DFT results

| Crystal | Space group | Theory | Result |
|---|---|---|---|
| monoclinic MnPb5S6 | C2/m, monoclinic | r2SCAN+rVV10 | sulfur 3p band centre (filled states only, valence band top at zero) -2.60 eV |
| monoclinic Tl2Rb3Br5 | C2/m, monoclinic | r2SCAN+rVV10 | bromine 4p band centre (filled states only, valence band top at zero) -1.35 eV |
| rhombohedral CeKSeS | R3m, rhombohedral | r2SCAN+rVV10 | selenium 4p band centre (filled states only, valence band top at zero) -2.72 eV; 3p-projected electron count per S site in the occupied bands 4.8; sulfur 3p band centre (filled states only, valence band top at zero) -3.01 eV |
| BaLaAgTe3 | P21/m | r2SCAN+rVV10 | lanthanum 4f band centre (filled states only, valence band top at zero) -1.19 eV; 5s-projected electron count per Te site in the occupied bands 1.8; tellurium 5s band centre (filled states only, valence band top at zero) -10.35 eV; 5p-projected electron count per Te site in the occupied bands 4.9; tellurium 5p band centre (filled states only, valence band top at zero) -1.87 eV |
| RbPbMnCl5 | C2/c | r2SCAN+U+rVV10 | manganese 3d band centre (filled states only, valence band top at zero) -2.77 eV; 3p-projected electron count per Cl site in the occupied bands 5.6; chlorine 3p band centre (filled states only, valence band top at zero) -2.05 eV |
| NiGeSe3 | C2/m | r2SCAN+rVV10 | selenium 4p band centre (filled states only, valence band top at zero) -3.25 eV |
| triclinic NbCoCs2S4 | P-1, triclinic | r2SCAN+rVV10 | sulfur 3p band centre (filled states only, valence band top at zero) -3.25 eV |
| tetragonal Sn2RbBr5 | I4/mcm, tetragonal | r2SCAN+rVV10 | bromine 4p band centre (filled states only, valence band top at zero) -1.88 eV |